Calculated properties

| Crystal | Symmetry | Case | Method | Bulk value of the shortest V bond length [Å] | Lowdin charge of V, bulk [e] |
|---|---|---|---|---|---|
| Rh | Fm-3m | V on Rh's site at the 1/2⟨110⟩ edge dislocation, Burgers vector 1/2⟨110⟩, line along ⟨112⟩, glide plane (111), one defect per 9.3 Å of line | DFT (PBEsol) | 2.64 | 0.40 |